DFT results

In2BAlN4 (Pm) by DFT (PBEsol) => average electron effective mass 0.16 mₑ
TiSiC2 (P3m1, No. 156) by DFT (LDA) => average electron effective mass 0.45 mₑ
open-framework silicon (Si24), -2.4% uniaxial strain parallel to [010] by DFT (PBEsol) (remark: doubtful: the gap is so narrow that the bands may be inverted) => average electron effective mass 0.32 mₑ; vs lab value: unstrained Si (phase not stated): electron mass = 0.19 m_e (smallest effective mass)
ScBN2 (R3m, No. 160), with the lattice vectors of InBN2 by DFT (PBE) => average electron effective mass 1.54 mₑ